Compound & Space group & Case & Method & Remark & Result \\
\hline
W & Im-3m & K diffusing by the vacancy mechanism, W-site substitutional–vacancy pair, vacancy also on the W site & r²SCAN & - & Bader charge of K (at the transition state) 0.43 e; magnetic moment of K (at the transition state) 0 μB; relaxation volume (at the transition state) 1.6 Å³; shortest K-W distance (at the transition state) 2.75 Å \\
perovskite SrZrO$_{3}$/BaZrO$_{3}$ (111) superlattice & - & P-1 structure, 2/2 cation layers per period, no external stress, a ≤ b ≤ c in pseudocubic notation & PBEsol on r2SCAN+rVV10 geometries & not checked against measurements & mean Born effective charge of Sr along a 2.50 e; mean Born effective charge of Sr along b 2.58 e; mean Born effective charge of Sr along c 2.57 e; mean Born effective charge of Ba along a 2.62 e; mean Born effective charge of Ba along b 2.71 e; mean Born effective charge of Ba along c 2.73 e \\
gas-phase conversion of PtCl₂(CO)₂ to Pt(OOH)Cl(CO)₂ via protonolysis by H₂O₂ with release of HCl & - & - & transition-state theory with Eckart tunneling on PBE0-D3(BJ)//ωB97X-D3(BJ) & the same calculation in ωB97M-V missed its lab check on rates & log10 of the rate constant in cm³ molecule⁻¹ s⁻¹ (100 °C, high-pressure limit) -24.7; log10 of the rate constant in cm³ molecule⁻¹ s⁻¹ (200 °C, high-pressure limit) -22.6; log10 of the rate constant in cm³ molecule⁻¹ s⁻¹ (300 °C, high-pressure limit) -21.2; log10 of the rate constant in cm³ molecule⁻¹ s⁻¹ (400 °C, high-pressure limit) -20.2 \\
a free-standing (011) film of 8 cation layers cut from polar orthorhombic (Pca21) HfO2 & - & polar axis c, 1×2 cell, with 1 × (F⁻ added on the positive face and O replaced by F on the negative face) per 74 Å² cell & r2SCAN+rVV10 & not checked against measurements; the bare film is only metastable & change in ionisation energy from the bare film (from the bulk band edge, mean of both faces) 1.13 eV \\
ZnO & - & substitutional Au impurity at the Zn site, net magnetization 0 μB (q = +1), 1 μB (q = 0) & r²SCAN & one vibration describes it poorly; such barriers missed their lab check, and real ones can be far lower & classical capture barrier from the configuration-coordinate curves (electron capture at charge +1) 0.11 eV \\
GaN & - & substitutional F impurity at the N site paired with a substitutional Ca impurity at the Ga site, charge 0, spin 1/2, about C1 symmetry, nucleus: Ca with 1 F at 2.18 Å and 3 N at 2.21 to 2.24 Å, part of the defect, 3.12 Å from the atom with the most spin & r2SCAN on HSE06 geometries & this charge is never the stable one & quadrupole coupling eQVzz/h of ⁴³Ca -1.83 MHz; net spin on the atom (in its Voronoi cell) 0.071 electrons \\
aqueous ligand substitution [Ru(OH)$_{4}$(H$_{2}$O)$_{2}$] + H$_{3}$PO$_{4}$ → [Ru(H$_{2}$PO$_{4}$)(OH)$_{3}$(H$_{2}$O)$_{2}$] + H$_{2}$O & - & ligand, in any protonation state: phosphate & r2SCAN-D4/SMD//B3LYP-D4 with 12 explicit outer waters & not checked against measurements, and ωB97M-V/SMD's mean absolute error on binding constants is 2.5 log units & log10 of the equilibrium constant at 25 °C -1.4 \\
(001) surface of monoclinic WO$_{3}$, bare at first, then loaded with 3.7 HBr per nm² & - & removal of one surface atom as WO2Br2(g), cell area 1.08 nm² & rev-vdW-DF2//r2SCAN+rVV10 & not checked against measurements; an upper bound & removal energy (at the easiest site found, with any ligands taken from the surface) 3.53 eV \\
the gas-phase ion-pair formation e⁻ + Zr(allyl)Cl3 → ZrCl3⁻ + allyl⁺ + e⁻ & - & - & CCSD(T)//ωB97X-D3(BJ) & not checked against measurements; a ground state's spin is unsure & thermochemical threshold energy at 0 K 9.42 eV \\
TiB$_{2}$ & P6/mmm & C interstitial, lowest-energy site, C coordinated by 2 B, host B pushed off lattice sites & r²SCAN & - & vibrational energy ħω of C in the fixed host (lowest of three modes) 62 meV; vibrational energy ħω of C in the fixed host (middle of three modes) 66 meV; vibrational energy ħω of C in the fixed host (highest of three modes) 188 meV \\
4H-SiC & - & Si monovacancy paired with a substitutional Ge impurity at the Si site, Si(h)–Si(h) pair, M = 2 μB (q = 0), M = 3 μB (q = -1), metastable at q = 0 & r²SCAN & the same atoms are lower as another defect; may be a broken-symmetry spin state; the pair isn't bound at some charges; such energies were too low in their lab check & vertical emission energy if radiative (electron capture at charge 0) 1.52 eV; vertical photoionization energy (electron release from charge -1) 1.95 eV; vertical emission energy if radiative (hole capture at charge -1) 0.66 eV; vertical photoionization energy (hole release from charge 0) 1.09 eV \\
H-terminated Si(100)-(2×1), one H per dimer atom & - & etch step (*Si)SiCl3 + Cl(g) → *Si• + SiCl4(g) (Cl• breaking the last Si-Si back bond; once the site has reacted with 2 HCl), cell area 1.18 nm² & RPBE//r2SCAN+rVV10 & r2SCAN+rVV10 missed its lab check on barriers; a barrierless path may exist; semilocal DFT tends to lower or remove radicals' barriers; the path was followed in a higher electronic state & activation barrier (from the adsorbed state) 0.36 eV; reverse barrier (from the adsorbed products) 2.99 eV; overall barrier (largest rise from any state to a later one, desorption included) 0.36 eV \\
dissociation of adsorbed Ir(CH$_{2}$CHCH$_{2}$)$_{3}$ into adsorbed Ir(CH$_{2}$CHCH$_{2}$)$_{2}$(CH$_{2}$CHCH) and H on Ir(100) & - & - & RPBE//rev-vdW-DF2 & this method puts whole depositions too far uphill & reaction energy (each species adsorbed separately) -2.69 eV \\
a shorted capacitor of polar (Pca21) Hf0.5Zr0.5O2 (001) between Mo(110) electrodes & - & 8 cation planes thick, ordered alloy, bcc Mo strained to fit the film, abrupt single-domain model, polarization counted from cubic fluorite, with 1/2 F added for each outermost cation at its top interface, at the bottom electrode & RPBE on r2SCAN+rVV10 geometries & the same calculation in r2SCAN+rVV10 missed its lab check; includes any change in the interface's bonding & change in the electron barrier on polarization switching (pointing away from the electrode minus toward it) 0.00 eV \\
Ge-substituted ZnO in the zinc blende structure, 4.17% of cation sites, charge-balanced by empty cation sites (4.17% of cation sites) & - & cell and ions relaxed to zero stress, single Zn$_{44}$Ge$_{2}$O$_{48}$ SQS cell & HSE06 on r2SCAN+rVV10 geometries & not checked against measurements & energy relative to the wurtzite phase 25.9 meV per formula unit \\
Ru & P6$_{3}$/mmc & randomly distributed substitutional Zn on Ru sites, concentration of 6.2 per 100 host sites & PBEsol & - & shortest distance from Zn to the nearest Zn 2.62 Å; shortest distance from Zn to the nearest Ru 2.62 Å; shortest distance from Ru to the nearest Ru 2.56 Å \\
cubic Y$_{2}$O$_{3}$ & Ia-3 & H interstitial paired with a substitutional N impurity at the O site, charge +1, spin 1/2, about C1 symmetry, nucleus: O with 4 Y at 2.19 to 2.31 Å, 4.55 Å from the atom with the most spin & DD-PBE0 on HSE06 geometries & this charge is never the stable one & isotropic ¹⁷O hyperfine coupling a -4.30 MHz; axial ¹⁷O hyperfine coupling b (A∥ = a + 2b) -4.02 MHz; quadrupole coupling eQVzz/h of ¹⁷O -0.86 MHz; net spin on the atom (in its Voronoi cell) 0.023 electrons \\
Al8SbAs7 & F-43m & Pb on Al's site, an ordered alloy, on the 16e site with 4 As neighbours at a mean 2.48 Å & HSE06 & a charge may not be stable; this method missed its lab check & lowest stable charge -1 e \\
HfZrO$_{4}$ & Pc & substitutional Si impurity at the Hf site paired with a substitutional Al impurity at the Hf site, polar orthorhombic phase, Hf and Zr in alternate (001) planes, charge 0, spin 1/2, about C1 symmetry, nucleus: Zr with 7 O at 2.02 to 2.37 Å, 2.15 Å from the atom with the most spin & PBEsol on HSE06 geometries & a lower, rearranged state exists; the isotropic part lacks core polarization & axial ⁹¹Zr hyperfine coupling b (A∥ = a + 2b) -0.69 MHz \\
a-SiO$_{2}$ with 4.1 F atoms/nm² & - & etch step (*O)3SiF + CHF3(g) → (*O)2SiF2 + *OCHF2 (CHF3 breaking the Si-O back bond), Si center, neighbors before reaction F (1.56 Å), O (1.61 Å), O (1.62 Å) and O (1.64 Å), scission of the 1.64 Å bond, 1.45 nm² cell & transition-state theory on r2SCAN+rVV10 & this method missed its lab check on barriers; a lower path may exist; one patch of a glass that a learned potential made; one site of one small amorphous model; the surface is metastable, as it has a lower form & log10 of the rate of crossing the barrier in s⁻¹ (from the gas at 1 Torr, per free site, 25 °C) -40.0; log10 of the rate of crossing the barrier in s⁻¹ (from the gas at 1 Torr, per free site, 250 °C) -22.0; log10 of the rate of crossing the barrier in s⁻¹ (from the gas at 1 Torr, per free site, 600 °C) -12.1; log10 of the rate constant of crossing the barrier in s⁻¹ (from the adsorbed state, 25 °C) -35.6; log10 of the rate constant of crossing the barrier in s⁻¹ (from the adsorbed state, 250 °C) -15.1; log10 of the rate constant of crossing the barrier in s⁻¹ (from the adsorbed state, 600 °C) -4.2 \\
amorphous gallium-zinc oxide (2:1 Ga:Zn) & - & O atom (bonded to 3 Ga; 2.47 Å from the defect) at interstitial H (charge -1; as a hydroxyl; nearest metals Ga at 2.4 Å, Zn at 2.5 Å, Zn at 3.1 Å, Ga at 3.1 Å and Zn at 3.2 Å) & r²SCAN & not checked against measurements; a learned potential made the glass; it may ionize in a larger cell; metals trap two of the electrons; without the cell's charged background, about 0.2 eV higher per unit of positive charge; with the core hole its sign may differ & initial-state O 1s binding-energy shift (relative to its element's mean in the defect-free film) 0.17 eV; initial-state O 1s binding-energy shift (relative to the same atom without the defect) -0.38 eV \\
individual Al atom on the (100) surface of Pt & - & - & RPBE & the same calculation in r2SCAN+rVV10 missed its lab check on metal adatoms & adsorption energy from the free atom (negative if bound) -5.477 eV \\
amorphous indium gallium zinc oxide with an atomic ratio of In:Ga:Zn = 1:1:2 & - & Ga atom (bonded to 4 O; 3.49 Å from the defect) at an O vacancy (charge +2; the missing O was bonded to 1 Ga and 2 Zn; nearest metals Zn at 2.4 Å, Zn at 2.5 Å, Ga at 3.0 Å, Zn at 3.1 Å and Ga at 3.3 Å) & r²SCAN & not checked against measurements; a learned potential made the glass; without the cell's charged background, about 0.2 eV higher per unit of positive charge; with the core hole its sign may differ & initial-state Ga 1s binding-energy shift (relative to its element's mean in the defect-free film) 0.07 eV; initial-state Ga 1s binding-energy shift (relative to the same atom without the defect) 0.28 eV \\
amorphous In-Zn oxide (In:Zn = 1:5) & - & In atom (bonded to 5 O; 2.44 Å from the defect) at an O vacancy (charge +2; the missing O was bonded to 2 In and 2 Zn; nearest metals Zn at 2.0 Å, In at 2.4 Å, Zn at 2.6 Å, In at 2.9 Å and Zn at 3.3 Å) & LAK on r2SCAN geometries & such values missed their lab check, which had only other elements; a learned potential made the glass; the sign means little, as η is near 1 & quadrupole coupling C_Q of ¹¹⁵In -275 MHz \\
amorphous indium-zinc oxide (2:1 In:Zn) & - & Zn atom (bonded to 4 O; 2.47 Å from the defect) (the lower in shift of 2 such) at interstitial H (charge -1; as a hydroxyl; nearest metals Zn at 2.4 Å, Zn at 2.5 Å, Zn at 2.5 Å, Zn at 2.6 Å and In at 3.0 Å) & r²SCAN & not checked against measurements; a learned potential made the glass; it may ionize in a larger cell; metals trap two of the electrons, and in HSE06 such forms are almost never as stable as charge +1; without the cell's charged background, about 0.2 eV higher per unit of positive charge; with the core hole its sign may differ & initial-state Zn 1s binding-energy shift (relative to its element's mean in the defect-free film) -0.42 eV; initial-state Zn 1s binding-energy shift (relative to the same atom without the defect) 0.08 eV \\
HfSiO$_{4}$ & I4$_{1}$/amd & substitutional Sb impurity at the Hf site, net magnetization 0 μB (q = +1), 1 μB (q = 0) & DD-r2SCAN & one charge is never the lowest (negative U) & mass-weighted displacement ΔQ between the charge states (+1/0) 1.85 amu^½ Å; largest displacement of an atom between the charge states (+1/0) 0.12 Å \\
slab of Si$_{0.5}$Ge$_{0.5}$(100)-(2×1) with each dimer atom capped by a single H and HCl subsequently added at an areal density of 2.4 nm⁻² & - & recoil ejection of H from the surface, H bonded to 1 surface Ge atom and 1.84 Å lower than the highest atom, initial velocity along the outward normal, 1.22 nm² supercell, T = 0 K & r²SCAN & - & length of its H-Ge bond to the surface (before the kick) 1.54 Å; Bader charge of the kicked H (before the kick) -0.27 e \\
clean InN(10-10) & - & reaction CBr4(g) → CBr3* + Br* (dissociative adsorption; CBr3 goes to the In atom and Br to the N atom) at two bonded surface atoms (bare In and bare N), 1.61 nm² cell & r2SCAN+rVV10 & - & C-In distance at the transition state (a bond that the reaction forms) 3.70 Å; Br-N distance at the transition state (a bond that the reaction forms) 2.05 Å; C-Br distance at the transition state (a bond that the reaction breaks) 2.61 Å; lower bound on the transition state's imaginary frequency 64 cm-1 \\
zircon-type ZrSiO$_{4}$ & - & O monovacancy, net magnetization 0 μB (q = 0), 1 μB (q = -1) & HSE06 + one-dimensional multiphonon theory & from an extrapolated curve; such values missed their lab check badly, and real capture can be far faster & direct multiphonon capture cross-section at 300 K (electron capture at charge 0) 3.1e-15 cm²; direct multiphonon capture cross-section at 150 K (electron capture at charge 0) 4.8e-15 cm²; direct multiphonon capture cross-section at 450 K (electron capture at charge 0) 2.4e-15 cm²; direct multiphonon capture coefficient at 300 K (electron capture at charge 0) 1.8e-08 cm³/s; activation energy of the capture cross-section near 300 K (electron capture at charge 0) -0.02 eV \\
H_i in a-In-W-O (In:W = 14:1) & - & site-averaged value & HISS + transition-state theory with r2SCAN prefactors & a learned potential made the glass; not checked against measurements & log10 of the lowest-barrier hop's rate per second (charge +1, the proton moves to another O, at 100 °C) 5.3; log10 of the lowest-barrier hop's rate per second (charge +1, the proton moves to another O, at 250 °C) 7.5; log10 of the lowest-barrier hop's rate per second (charge +1, the proton moves to another O, at 400 °C) 8.7 \\
monoclinic ZrO$_{2}$ & - & substitutional vanadium impurity at the Zr site, net magnetization 0 μB (q = +1), 1 μB (q = 0) & HISS + one-dimensional multiphonon theory with HSE06 coupling & the host also self-traps holes; depends on where the coupling is taken; such values missed their lab check badly, and real capture can be far faster & direct multiphonon capture cross-section at 300 K (hole capture at charge 0) 3.8e-16 cm² \\
the reaction Si3H8* → SiH3SiH2SiH2* + H* on Si-terminated Mo3Si(110) precovered with 3.0 CO per nm² & - & 1.35 nm² cell & rev-vdW-DF2 & - & Si-H distance in the transition state (breaking bond) 2.32 Å; magnitude of the transition state's imaginary frequency (rigid slab) 536 cm-1; net Bader charge on the adsorbate in the transition state -0.48 e; zero-point correction to the forward barrier -0.05 eV \\